Simulation summary

| Compound | Space group | Theory | Average volume per atom [Å3/atom] |
|---|---|---|---|
| As3 Ga2 In2 Sb1 | Cmm2, #35 | PBEsol | 27 |
| Al1 In4 P4 Sb1 | Cm, #8 | MACE-MPA-0+D3(BJ) (machine-learned potential) | 26 |
| Ge2 La2 Pb1 | P4/mbm, #127 | PBEsol | 26 |
| AlInGa6As2Sb6 | Cm | r²SCAN | 28 |
| Br3 K2 Tl1 | Immm, #71 | HSE06 | 38 |
| Hf2 S2 Se1 Te1 | Imm2, #44 | r²SCAN | 26 |
| Al1 Fe1 Ru1 Ta1 | F-43m, #216 | r²SCAN | 14 |
| Fr2MgSeS | Ima2 | MS-PBEl | 39 |
| Cu2 Mg1 Se3 Si1 Te1 | Cm, #8 | PET-OMat-S (machine-learned potential) | 24 |
| C1 Cs1 O1 | I4/mmm, #139 | HSE06 | 22 |
| As2 Hf2 Ir1 Rh1 | P-4m2, #115 | r²SCAN | 19 |
| Cu3Pt2Ag4 | Fmm2 | MACE-MPA-0 (machine-learned potential) | 16 |
| N6 Sc1 Y5 | C2/m, #12 | PET-OMat-S+D3(BJ) (machine-learned potential) | 14 |
| Co3 Fe2 Pt2 | C2/m, #12 | PBEsol | 12 |
| BaFeN3 | C2/m | PBEsol | 18 |
| Ba3 Bi2 S8 | P-3m1, #164 | r²SCAN | 30 |
| Al1 As4 In3 | P-43m, #215 | r²SCAN | 27 |
| Pd1 Pt3 | P6_3/mmc, #194 | EAM (force field) | 15 |
| Al2 Gd1 Zn2 | Fmmm, #69 | HSE06 | 19 |
| Ba3 Pt4 Sr1 Te4 | C2/m, #12 | PBEsol | 28 |
| Nb3CoSb | P21/m | r²SCAN | 18 |
| Rb2 S4 Se1 Te1 | P1, #1 | LDA | 29 |
| Ge6 V2 W1 | C222, #21 | MACE-MPA-0 (machine-learned potential) | 15 |
| rubidium trichlorostannate | Amm2, #38 | PBEsol | 34 |
| Sr3PtAl2InSn2 | Amm2 | PBEsol | 25 |
| Cu1 Er1 Pb1 | P6_3mc, #186 | SevenNet-0 (machine-learned potential) | 22 |
| Al1 Ga4 P1 Sb4 | Cm, #8 | PBEsol | 27 |
| Ba6 N1 Na2 P1 | P-3m1, #164 | r²SCAN | 49 |
| BaRu2Sb2 | Fmmm | PET-OMAD-S (machine-learned potential) | 23 |
| MoRh6Sn | P4/mmm | r²SCAN | 15 |
| O6 Sn1 Ti2 | P-31m, #162 | r²SCAN | 11 |
| Al1 Cu4 Ga1 Nb2 | P4/mmm, #123 | PET-OMAD-S (machine-learned potential) | 14 |